Computed values

Task: estimate the PBEsol result for Pca2₁ HfO2 with 3.12% Mg on cation sites, compensated by vacancies on 1.56% of O sites (ε_biax = +3%, (111) film, one Hf31MgO63 SQS, monodomain, axes: 1 long, 3 along P (P = 0 in fluorite)) (remark: not checked against measurements).
Answer: elastic constant C11 207 GPa, elastic constant C22 350 GPa, elastic constant C33 356 GPa, elastic constant C23 100 GPa, elastic constant C13 46 GPa and elastic constant C12 69 GPa